Computed values

| Crystal | System | Theory | Shortest Cu-Al distance from the antisite atom [Å] | Shortest Cu-Cu distance from the antisite atom [Å] | Bader charge of the Cu antisite atom [e] | Voronoi volume of the Cu antisite atom [Å³] |
|---|---|---|---|---|---|---|
| Cu on an Al site at the Σ5 (310)[001] symmetric tilt grain boundary of θ-phase CuAl₂ | one antisite atom per 0.91 nm², most stable site | r2SCAN meta-GGA | 2.44 | 2.49 | -1.36 | 12.8 |